- MgAlB4 [P6/mmm, #191], superlattice with a 2 + 2 repeat: PBEsol (remark: doubtful) phonon resistivity ρ_ph parallel to c at room temperature 6.471 μΩ-cm